Calculated properties

In4AgAu [P4/mmm], (101) slab, 11.3 Å thick film / HSE06 hybrid DFT / calculated electronic band gap 0.00 eV
CoRuHfSc [F-43m], (110) slab, 4.4 Å thick film / HISS+SOC / calculated electronic band gap 0.00 eV